the Σ75 (7-51)[11-2] symmetric tilt grain boundary in diamond-cubic C; DFT (r2SCAN); minimum C-C distance: 1.48 Å
amorphous In-Ga-Zn oxide (In:Ga:Zn = 3:1:2), In atom (bonded to 6 O at 2.10 to 2.43 Å), defect-free, quenched sample 3; LAK on r²SCAN geometries (remark: such values missed their lab check, which had only other elements; a learned potential made the glass; the sign means little, as η is near 1); nuclear quadrupole interaction constant C_Q(¹¹⁵In): 206 MHz
InGaZnO4 in a low-density amorphous state at 5.53 g/cm³, Zn atom (bonded to 4 O; to 5 O without the defect; 2.36 Å from the defect) at an O vacancy (charge +2; the missing O was bonded to 2 Ga and 3 Zn; nearest metals Zn at 2.1 Å, Ga at 2.2 Å, Zn at 2.4 Å, Zn at 2.4 Å and Ga at 2.8 Å); DFT (r2SCAN) (remark: not checked against measurements; a learned potential made the glass; includes a lasting rearrangement of the glass; without the cell's charged background, about 0.2 eV higher per unit of positive charge; with the core hole its sign may differ); initial-state Zn 1s core-level shift (CLS) from the mean Zn binding energy in the defect-free film: 0.16 eV; initial-state chemical shift of the Zn 1s XPS binding energy from the same atom's defect-free value: 0.07 eV
the reaction CH3C(CH2)N* → CH3CN* + CH2* on Ni/Si-terminated NiSi(111); harmonic transition-state theory on r²SCAN+rVV10//rev-vdW-DF2 (remark: the same calculation in rev-vdW-DF2 missed its lab check on barriers; the surface itself rearranges); log10 of the forward rate constant in s⁻¹ at 200 °C: -3.7; log10 of the forward rate constant in s⁻¹ at 300 °C: -0.7; log10 of the forward rate constant in s⁻¹ at 400 °C: 1.3; log10 of the site-normalized backward rate constant in s⁻¹ at unit coverages, 300 °C: -1.1
wurtzite gallium nitride (P6_3mc, No. 186), hydrogen–phosphorus defect pair (H_i–P_N), charge -1, Cs symmetry, local vibrational mode: the highest of 3, mainly a stretch of Ga-H; DFT (r2SCAN); fractional contribution of the defect's hydrogen atom to the kinetic energy of the mode: 0.98; inclination to the c axis of the motion of the hydrogen atom in the defect: 71 degrees
wurtzite-structure AlN containing 12.5 at.% zinc and 12.5 at.% germanium relative to total cations, unstressed single-domain crystal, disorder represented by a single Al36Zn6Ge6N48 quasirandom cell; r²SCAN+rVV10 (remark: not checked against measurements); piezoelectric coefficient e33: 1.22 C/m²; piezoelectric coefficient e31: -0.54 C/m²; piezoelectric coefficient e15: -0.33 C/m²; e31,f piezoelectric coefficient of a substrate-clamped film: -0.87 C/m²
SiMe3(NHSiMe3) adsorbed on amorphous SiO2 with 4.1 OH per nm², not dissociated, surface concentration 0.69E14 cm-2; r²SCAN+rVV10 (remark: this method missed its lab check; one small patch, and a learned potential made the glass; the surface is metastable, as it has a lower form); adsorption energy, negative when adsorption is favourable: -1.00 eV
gaseous SiF⁺, singlet, cation of: fluorosilylidyne radical; ωB97X-D3(BJ); vibrational zero-point energy: 0.065 eV; harmonic frequency: 1041 cm^-1
amorphous In-Ga-Zn-O (In:Ga:Zn = 1:1:4), O atom (of a hydroxyl; neighbours Zn at 1.96 Å (which has 4 O), Zn at 2.01 Å (4 O), In at 2.36 Å (5 O); H at 0.980 Å; 0.98 Å from the defect) at interstitial H (charge +1; as a hydroxyl; nearest metals Zn at 2.3 Å, Zn at 2.4 Å, Zn at 2.5 Å, Zn at 2.6 Å and In at 2.7 Å); LAK ΔSCF on r²SCAN geometries (remark: a learned potential made the glass; without the cell's charged background, about 0.2 eV higher per unit of positive charge); O 1s XPS binding energy shift vs. the mean over O atoms in the defect-free film: 2.10 eV
layered hexagonal (held flat) ZnO with Mg on 33.3% of the cation sites, clamped to the wurtzite phase's (0001) plane at 0% biaxial strain, one quasi-random Zn32Mg16O48 cell; r²SCAN+rVV10 (remark: not checked against measurements); relative energy (wurtzite film = 0): 201.1 meV per formula unit
elementary step CoH(PF3)3* + * → Co(PF3)3* + H* on CoSi2(111) with Si termination; harmonic transition-state theory on r²SCAN+rVV10//rev-vdW-DF2 (remark: the same calculation in rev-vdW-DF2 missed its lab check on barriers); log10 of the forward rate constant in s⁻¹ at 200 °C: 9.7; log10 of the forward rate constant in s⁻¹ at 300 °C: 10.2; log10 of the forward rate constant in s⁻¹ at 400 °C: 10.6; log10 of the site-normalized backward rate constant in s⁻¹ at unit coverages, 300 °C: 8.4
a C dangling bond (backed by three Si) with added H near the interface of SiO2 on the polar faces of 4H-SiC (model 2), 0.9 Å into the 4H-SiC from interface 2, the C face, (000-1), of 4H-SiC against SiO2; HISS (remark: one site in one model; shallow levels aren't counted; a lower structure may be missing); energetically favored charge state across the whole 4H-SiC bandgap: 0.00 e
Hf2 Ni2 Sn1 (P4/mbm, No. 127), r2SCAN-relaxed structure; hybrid DFT (HSE06); areal ballistic conductance for transport normal to the (001) plane: 0.687 ×10¹⁵ S/m²; areal ballistic conductance for transport normal to the (100) plane: 0.219 ×10¹⁵ S/m²; areal ballistic conductance for transport normal to the (110) plane: 0.213 ×10¹⁵ S/m²; areal ballistic conductance for transport normal to the (101) plane: 0.633 ×10¹⁵ S/m²; areal ballistic conductance for transport normal to the (111) plane: 0.592 ×10¹⁵ S/m²
peroxide O-O dimer (self-trapped holes, defect charge +2) in amorphous In-Zn-O (1:1 In:Zn), localized within a few Å of an O site at the valence band maximum, originally coordinated by two Zn (1.90, 1.92 Å) and one In (2.13 Å), Fermi level at the CBM, referenced to the pristine film; DD-PBE0 (remark: a learned potential made the glass; not checked against measurements, and a related check on crystals missed; one site in one model; includes a lasting rearrangement of the glass); formation energy in charge state +2: 3.05 eV
otherwise hydrogen-covered (0001) face of 4H-SiC with bilayer steps, reaction PH3(g) → PH2* + H* (dissociative adsorption; PH2 goes to the Si atom and H to the C atom) at an atom of a step's edge and a top atom bonded to it (bare C and bare Si), 2.62 nm² surface cell; rev-vdW-DF2//r²SCAN+rVV10 (remark: r2SCAN+rVV10 missed its lab check on barriers); ΔE‡ (from the adsorbed state): 0.63 eV; transition-state energy relative to the separated reactants: -0.33 eV; ΔE‡_rev: 2.67 eV
the aqueous cleavage of the Ge-Si bond of GeHF2-SiH3 (a cluster model of SiGe) by OH⁻, 3 further explicit waters, etchant at 1 mol/L, associative path; LC-ωPBE-D3(BJ)/SMD//B3LYP-D4 (remark: this method missed its lab check); Gibbs energy change ΔG for forming the prereaction complex from the separated reactants at 25 °C: 35.6 kJ/mol; free energy of intermediate 1 (adduct) at 25 °C with respect to the separated reactants: -45.3 kJ/mol; relative free energy of the bond-cleaved second intermediate bearing a new group on its center (25 °C, sum of isolated reactants set to zero): 93.4 kJ/mol; G(product complex) − G(separated reactants) at 25 °C: -73.5 kJ/mol
clean (0001) facet of Ru, reaction Hf(MeCp)2Me(OMe) → C14H19HfO* + H* (by C-H scission; Hf(MeCp)2Me(OMe) = methoxo(methyl)bis(methylcyclopentadienyl)hafnium) at a full inhibitor layer of bis(dimethylamino)dimethylsilane (bound by SiMe2(NMe2)2 → SiC6H17N2* + ½ H2; 1.9 per nm²), less one molecule per cell,, in-plane cell area 1.57 nm², pressure of the gas 10 Pa; transition-state theory on rev-vdW-DF2//r²SCAN+rVV10 (remark: not checked against measurements; with estimated vibrations); Arrhenius activation energy referenced to the adsorbed state at 250 °C: 0.54 eV; log k (base 10, k in s⁻¹) for the surface reaction from the adsorbed state at 250 °C: 7.9; common logarithm of the rate coefficient for the reverse process (per second) at 250 °C: 6.0; log10 of the reaction probability per impingement at T = 250 °C: -1.1
process Ti(NH3)F3(a) → Ti(NH2)(HF)F2(a) at the N/Ti-terminated TiN(100) surface; RPBE//rev-vdW-DF2 (remark: no saddle, and the path may rise further); activation energy along the proposed path, from the adsorbed reactant: 1.49 eV
ceria (CeO2) (Fm-3m), interstitial N; DFT (r2SCAN); shortest N–O bond length, q = +2: 1.36 Å
amorphous In-Ga-Zn oxide (In:Ga:Zn = 10:1:1), Ga atom (bonded to 4 O; 3.46 Å from the defect) at interstitial H (charge -1; as a hydroxyl; nearest metals Ga at 2.4 Å, In at 2.4 Å, Zn at 2.6 Å, In at 2.8 Å and In at 3.1 Å); DFT (r2SCAN) (remark: not checked against measurements; a learned potential made the glass; metals trap two of the electrons, and in HSE06 such forms are almost never as stable as charge +1; includes a lasting rearrangement of the glass; without the cell's charged background, about 0.2 eV higher per unit of positive charge; with the core hole its sign may differ); initial-state Ga 1s core-level shift (CLS) from the mean Ga binding energy in the defect-free film: 0.09 eV; initial-state chemical shift of the Ga 1s XPS binding energy from the same atom's defect-free value: -0.06 eV
isolated system of one neutral sodium atom and one neutral rhodium atom, lowest state found, a positive value means Rh is the positive end of the dipole; scalar-relativistic r²SCAN; μ(R = 0.5 Å): 2.32 D; μ(R = 0.6 Å): 1.87 D; μ(R = 0.7 Å): -0.42 D; μ(R = 0.8 Å): -2.09 D; μ(R = 0.9 Å): -2.89 D; μ(R = 1 Å): -3.11 D
amorphous Al2O3 with 7.2 OH/nm², reaction O-H* + acetone → O-(acetone·H)*, in-plane cell area 1.11 nm², pressure of the gas 10 Pa; transition-state theory on ωB97M-V//r²SCAN+rVV10 (remark: r2SCAN+rVV10 missed its lab check on sticking probabilities; includes a surface proton's move; one patch of a glass that a learned potential made; the product can fall back, so it assumes a further step that takes 1 s; the slab has a lower form; with estimated vibrations); base-10 logarithm of the per-site net rate in s⁻¹ at 150 °C, assuming no competing reactions: -17.6; base-10 logarithm of the per-site net rate in s⁻¹ at 250 °C, assuming no competing reactions: -17.2; base-10 logarithm of the per-site net rate in s⁻¹ at 350 °C, assuming no competing reactions: -16.9; base-10 logarithm of the per-site net rate in s⁻¹ at 450 °C, assuming no competing reactions: -16.7
polar Pca2₁ phase of HfO2 with 6.25 cat.% Si, (111) epitaxial film, biaxial strain of 0%, alloy modelled by one Hf30Si2O64 SQS, spatially uniform switching via a tetragonal structure; DFT (LDA) (remark: not checked against measurements; the tetragonal structure is distorted); polarization reversal barrier: 42.5 meV per formula unit; E_reversed − E_initial (dopants fixed in place): 14.0 meV per formula unit; half of the polarisation reversal 2P_s along the c-axis: 46.9 μC cm⁻²
gaseous InF(OH), name: fluoro(hydroxo)indium; ωB97M-V without VV10//ωB97X-D3(BJ); permanent electric dipole moment: 4.05 D